Calculated properties

r²SCAN+rVV10 run on unsupported 8-cation-layer (101) slab cleaved from ferroelectric o-HfO2 (Pca21), top and bottom surfaces each with 3 adsorbed NH3 per 36 Å² cell, polar direction c (remark: not checked against measurements; it may have no barrier to the lower form; only metastable) finished: average partial charge (Bader) of O with cation coordination number 2 at the negative polar surface = -1.26 e, mean bond length of oxygen with 3 cation neighbours on the negatively polarised face = 2.10 angstrom, average partial charge (Bader) of O with cation coordination number 3 at the negative polar surface = -1.31 e, ⟨d(M–OH)⟩ for μ_2-OH on the P− face = 2.19 angstrom, average Bader charge of OH coordinated to 2 cations on the negatively polarized surface = -0.70 e